Calculated properties

* germanium (Ge), F–O defect pair (F_i–O_i), at the experimental lattice constant, q = +1, point group Cs: GGA-PBEsol mean distance from O to 2 Ge neighbours (for the defect's O, 64-site cell, one k-point) 1.808 Å, bond length F-Ge (the shortest at the defect, 64-site cell, one k-point) 1.910 Å